DFT results

AuSn2 [Fm-3m] by PET-OMat-S (machine-learned potential) (remark: without LO-TO splitting) -> top zone-centre optical mode 94 cm⁻¹
Sn3Mo2Sb [Fmm2] by PET-OMat-S (machine-learned potential) (remark: without LO-TO splitting) -> top zone-centre optical mode 226 cm⁻¹
Zn3Pb2S3Se2 [R3m] by DFT (PBEsol) (remark: without LO-TO splitting) -> top zone-centre optical mode 301 cm⁻¹
InCu2LaO4 [P-3m1], ε_biax = +3% in the (0001) plane by vdW-DF-C09 (remark: without LO-TO splitting) -> top zone-centre optical mode 687 cm⁻¹
HfCuTlSe3 [Cmcm] by DFT (PBEsol) (remark: without LO-TO splitting) -> top zone-centre optical mode 213 cm⁻¹
V2SiO5 [I41/amd] by MACE-MPA-0 (machine-learned potential) (remark: without LO-TO splitting) -> top zone-centre optical mode 896 cm⁻¹
MgPtSi [F-43m] by PBEsol+SOC (remark: without LO-TO splitting) -> top zone-centre optical mode 311 cm⁻¹
ordered Ba0.25Sr0.75O [Pm-3m], ε_biax = +2% in the (001) plane by hybrid DFT (HSE06) (remark: without LO-TO splitting) -> top zone-centre optical mode 315 cm⁻¹